Calculated properties

Within rVV10, HfZrS4 [P2/m] (uniaxial [010] strain of -3%) is found to have a volume of 22.7 Å³ per atom.
MgZn4SSe4 [R3m] (at 1.5 GPa) was studied in LDA, where its volume equals 21.3 Å³ per atom.